Calculated properties

crystal  method  share of atoms swapped into the seed layer [%]
Cu/Pd(100) (ε = −2%, T = 405 K, F = 0.02 ML/s)  PBE hop and exchange barriers with kinetic Monte Carlo  0.1